Within r²SCAN, monoclinic K2NaInI4 (space group P2/m, #10) (uniaxial strain ∥ [010]: -0.75%) is found to have a longest Na bond length in the first coordination shell of 3.349 Å and a ⟨ε⊥⟩ of 0.252 %.
Within r²SCAN, orthorhombic Ba6NaCd2In3 (space group Immm, #71) (+1% (010) biaxial strain) is found to have a longest Na bond length in the first coordination shell of 4.264 Å and a perpendicular strain ε⊥ along the (010) normal of -0.928 %.
Within r²SCAN, Na3Li3TePo2 (space group Imm2) (+0.75% uniaxial strain along [001]) is found to have a longest Na bond length in the first coordination shell of 3.645 Å and a ⟨ε⊥⟩ of -0.197 %.
Within r²SCAN, monoclinic NaO2Cl (space group C2/c, #15) (uniaxial strain ∥ [001]: +1%) is found to have a longest Na bond length in the first coordination shell of 2.497 Å and a ⟨ε⊥⟩ of -0.267 %.
Within HSE06, K2Na2TiTe4 (space group C222) (-1% biaxial strain in the (100) plane) is found to have a longest Na bond length in the first coordination shell of 3.030 Å and a perpendicular strain ε⊥ along the (100) normal of 0.488 %.
Within r²SCAN, orthorhombic ordered NaIn0.5Ga0.5H2 (space group Amm2, #38) (uniaxial strain ∥ [001]: +0.8%) is found to have a longest Na bond length in the first coordination shell of 2.607 Å and a ⟨ε⊥⟩ of -0.087 %.